| formula | symmetry | case | theory | remark | result |
|---|---|---|---|---|---|
| the reaction HCl* + O* → OH* + Cl* on Co/Si-terminated CoSi2(110) | - | - | harmonic transition-state theory on RPBE//rev-vdW-DF2 | - | log10 kb (s⁻¹ per site, unit coverages) at 300 °C 10.5 |
| YCu2Si2 | I4/mmm | averaged over orientations, single crystal with fully diffuse surfaces | PBEsol + a Boltzmann size-effect model | not checked against measurements; its bulk resistivity comes from a calculation that missed its lab check | electrical resistivity at T = 295 K for a square cross-section interconnect line with 5 nm width 39.0 micro-ohm cm; electrical resistivity at T = 295 K for a square cross-section interconnect line with 10 nm width 24.1 micro-ohm cm; electrical resistivity at T = 295 K for a square cross-section interconnect line with 20 nm width 16.5 micro-ohm cm; electrical resistivity at T = 295 K for a square cross-section interconnect line with 50 nm width 11.9 micro-ohm cm |
| Fe | Im-3m | in shear on (001) along [100], other stresses relaxed | RPBE | not checked against measurements; functionals differ widely for this metal | engineering shear strain at peak shear stress 16.3 % |
| near-interface oxygen vacancy in a-HfO2/a-In3GaZn2O8 | - | 0.1 Å into the amorphous HfO2 from interface 1, total charge +1, reaction: H in the O vacancy → the vacancy + H on a nearby anion | r2SCAN + transition-state theory with a kT/h prefactor | one path at one site in one model; not checked against measurements | lg(kf/s⁻¹), ZPE-corrected, at 125 °C -4.0; lg(kf/s⁻¹), ZPE-corrected, at 400 °C 3.2 |
| diamond cubic Si | Fd-3m | Al on Si's site next to Ga on Si's site, in its lowest form at each charge | DD-r2SCAN | - | relaxation volume ΔV_rel of the 0 charge state 9.9 Å3; slope of the defect formation energy versus biaxial strain in the (001) plane (tensile positive) for charge state 0 -78 meV/%; minimum ∂E_form/∂ε over orientations, uniaxial tension along [110] with lateral relaxation, charge state 0 -81 meV/%; highest slope of formation energy vs. tensile strain among defect orientations, uniaxial stress along [110], charge 0 9 meV/% |
| a-InGaZnO4 with 6.9 OH/nm² | - | reaction O-H* + O-Si(SiCl3)Cl2* → (O)2Si(SiCl3)Cl* + HCl (later ligand exchange; following O-H* + Si2Cl6 → O-Si(SiCl3)Cl2* + HCl; the grafted Si is bonded to one O of the surface; SiCl3 = trichlorosilyl), in-plane supercell area 1.16 nm² | ωB97M-V//r2SCAN+rVV10 | not checked against measurements; may be largely strain; one patch of a glass that a learned potential made | ΔE to the non-interacting products (reaction energy) 0.25 eV; ΔE(ads. products), pre-desorption reaction energy -0.15 eV; energy required to desorb the gaseous product 0.40 eV |
| lone bismuth atom on a free-standing one-layer 1H-WS2 membrane with a top-side S vacancy dimer | - | - | HSE06+rVV10 on r2SCAN+rVV10 geometries | not checked against measurements | through-sheet diffusion barrier from above, starting at the landing site 7.85 eV; permeation barrier through the sheet from the lower side, relative to the adsorption site where the atom lands 4.90 eV |
| CH3C(C)CH3 adsorbed on Al/Ni-terminated NiAl(110) | - | - | optB88-vdW//rev-vdW-DF2 | the same calculation in rev-vdW-DF2 missed its lab check | E_f (vs. CH4(g), H2(g)) 3.57 eV |